{"formula": "W2MoCo", "sg": "Fm-3m", "case": "+1.6% uniaxial strain along [111], other dimensions held", "xc": "PBEsol", "mean distance to the nearest neighbour [Å]": 2.655, "shortest distance from Mo to its first shell of neighbours [Å]": 2.658, "longest distance from Mo to its first shell of neighbours [Å]": 2.689}
{"formula": "Ru₄Co", "sg": "No. 164", "case": "cell parameters taken from Ru₄Ir", "xc": "PBE", "mean distance to the nearest neighbour [Å]": 2.654, "mean distance from the Co site to its 12 nearest neighbours [Å]": 2.661}